Within PET-OMat-S (machine-learned potential), a tantalum-for-scandium substitution in Sc2CrPt9 (P4/mmm) (site fraction 1/4) is found to have an energy of substitution of 1.0 eV.
Y3Ru2Ni (P4/mmm) was studied in r2SCAN+rVV10, where its DOS near EF (about ±0.4 eV) equals 0.475 states/eV per atom.
Within MACE-MPA-0 (machine-learned potential), Ba2CoN2 (C2/m) is found to have a shear modulus (VRH average) of 13.15 GPa, an E_Hill of 34.79 GPa, a Poisson's ratio (Hill) of 0.323, an aggregate compressional wave velocity VP of 3.011 km/s, an aggregate shear-wave velocity VS of 1.539 km/s and a Debye temperature from elastic constants of 184.2 K.
MgLu2TiO6 (010) (P21/c) (slab thickness = 11.1 Å) was studied in r2SCAN+rVV10, where its ionization potential equals 6.4 eV.
Within r2SCAN+rVV10+SOC, TaW3 (100) (Immm) (slab thickness = 9.5 Å) is found to have a workfunction of 4.3 eV.
Within hybrid DFT (HSE06), CrPS3Te (C2/m) is found to have an average electron effective mass of 0.56 mₑ.
Within DFT (r2SCAN), L12 TiCo3 (Pm-3m) (remark: doubtful) is found to have a DOS near EF (about ±0.4 eV) of 0.752 states/eV per atom, a spin polarisation in the vicinity of the Fermi level of -89.67 % and a max. atomic spin moment ms of 1.282 μB.
Si2CGe (110) (Fmm2) (slab thickness = 9.7 Å) was studied in DFT (LDA), where its calculated band gap Eg equals 0.4 eV.
A (110) film of TiNiGe (about 8 Å thick (on the ordered crystal's own axes), with Sn for the outermost Ge) was studied in PBEsol+DMFT, where its max. long-lived d moment (PM state) equals 0.230 μB, its maximum instantaneous local moment of a d shell equals 1.626 μB and its ratio of the quasiparticle effective mass to the band mass equals 1.184.
Within WC, Pt2SeS (P4/mmm) is found to have a DOS near EF (about ±0.4 eV) of 0.508 states/eV per atom.
Within SevenNet-l3i5 (machine-learned potential), Cs3Na3As2 (R-3m) is found to have a volume of 41 Å3/atom.
Within PBEsol+DMFT, Ta3TiPt2Al6 (P3m1) is found to have a max. long-lived d moment (PM state) of 0.188 μB, a maximum instantaneous local moment of a d shell of 1.630 μB and a ratio of the quasiparticle effective mass to the band mass of 1.053.
CeY3Rh4P4 (C2) was studied in PET-OMat-S (machine-learned potential), where its enthalpy of formation equals -1.3 eV/atom.
Within BEEF-vdW, LaYAgZn (F-43m) is found to have a DOS near EF (about ±0.4 eV) of 1.075 states/eV per atom.
Within mBEEF, the (10-10) surface of Y3RhPd2Sn3 (P-62m) (13.0 Å film) (remark: doubtful: it includes the strain energy of another functional's geometry) is found to have a specific surface energy of 1.3 J/m^2.
GaAlS2Se (Cm) was studied in DFT (PBEsol), where its calculated band gap Eg equals 1.8 eV.
Co3Ni2 (10-11) (R-3m) (slab thickness = 6.3 Å) was studied in DFT (PBEsol), where its specific surface energy equals 2.9 J/m^2.
Within r2SCAN+SOC, a neutral vacant silicon site (site 3 of 5) in SnSi5 (Cmc21) (36-atom cell, Sn-rich growth conditions) (remark: doubtful: it includes the strain energy of another functional's geometry) is found to have an E_f of 3.4 eV.
Within HISS, Ga3SeS2 (Cm) is found to have a calculated minimum vertical band gap of 2.691 eV and a harmonic average of the effective mass of holes over crystal directions of 0.430 mₑ.
Within hybrid DFT (HSE06), a neutral vacant indium site (site 1 of 6) in In6AlAs4Sb3 (R3m) (periodic cell with 42 atoms) (remark: doubtful) is found to have a cell spin magnetic moment of 0.500 μB and a max. atomic spin moment ms of 0.274 μB.
Within DFT (PBEsol), Mg3Ir2CuIn3 (P-62m) is found to have an elastic stiffness constant C44 of 44.39 GPa, a Poisson's ratio (Hill) of 0.312, an aggregate compressional wave velocity VP of 4.223 km/s, an aggregate shear-wave velocity VS of 2.209 km/s and a Debye temperature from elastic constants of 283.6 K.
A (100) film of Zr2ZnAl (about 11 Å thick ({110} on the underlying tetragonal axes), with Ga for the outermost Al) was studied in vdW-DF2, where its workfunction equals 4.0 eV.
Experiment gives HgS (red, hexagonal, P3121) a refractive index of 2.85 (at 589 nm, lower of two listed values). rock salt HgS (Fm-3m) was studied in DFT (r2SCAN), where its reflectivity R(λ = 589 nm) equals 35.36 %, its optical constant n at 589 nm equals 3.849, its optical constant n at 193 nm equals 1.143 and its k at 193 nm equals 1.349.
Within DFT (r2SCAN), a lead-for-lithium substitution in LiMnO2 (Fddd) (site fraction 1/8) is found to have a cell spin magnetic moment of 1 μB.
Within DFT (PBEsol), CaAl2Si2-type BaMg2As2 (11-20) (P-3m1) (slab thickness = 6.7 Å) is found to have a conduction band minimum below the vacuum level of 3.2 eV.
Within hybrid DFT (HSE06), BaIrNiSi2 (100) (I-4m2) (slab thickness = 8.0 Å) is found to have a DOS near EF (about ±0.2 eV) of 0.386 states/eV per atom.
A neutral vacant aluminum site (next to 4 Al, 4 Nb and 4 Ni) in NbMoNi2Al4 (P-4m2) (32-atom cell, μi = μi(pure element)) was studied in DFT (r2SCAN), where its E_f equals 2.1 eV.
Within OFR2, Ti3ZnN (P63/mmc) is found to have a calculated band gap Eg of 0.0 eV.
A neutral Te vacancy in Pt3TeS3Se2 (P3m1) (36-atom cell) was studied in HSEsol, where its DOS near EF (about ±0.4 eV) equals 0.146 states/eV per atom.
Within PET-OMAD-S (machine-learned potential), antifluorite Mg2C (110) (slab thickness = 7.7 Å) is found to have a specific surface energy of 1.4 J/m^2.
Fe substituting for Ir in MnIrCoGe (F-43m) (1 in 8) was studied in DFT (r2SCAN), where its energy of substitution equals 1.1 eV.
Within DFT (r2SCAN), a sulfur-for-oxygen substitution in Sr3NiPbO6 (R-3c) (site fraction 1/24) (remark: doubtful) is found to have a calculated maximum bandgap in the neighbourhood of the Fermi energy of 0.802 eV.